Simulation summary

Calculations on the reaction [C4H9S]* + LaCp3 → C5H5* + [C4H9S]La(C5H5)2* (LaCp3 = tris(cyclopentadienyl)lanthanum) at a full inhibitor layer of butanethiol (bound by BuSH + OH* → C4H9S* + H2O; 3.3 per nm²) on a-HfO2 (6.7 OH/nm²) (1.19 nm² cell) with rev-vdW-DF2//r2SCAN+rVV10 (remark: not checked against measurements; one patch of a glass that a learned potential made) yield an overall energy change of reaction from isolated reactants to isolated products of 1.74 eV.

With r2SCAN+rVV10, we obtain for the reaction ZrCp(NMe2)3 → Zr(NMe2)3* + C5H5* (ZrCp(NMe2)3 = (cyclopentadienyl)tris(dimethylamido)zirconium) on bare TiN(100) (1.16 nm² cell) (remark: not checked against measurements) an E(adsorbed products) − E(separated reactants) of -2.18 eV.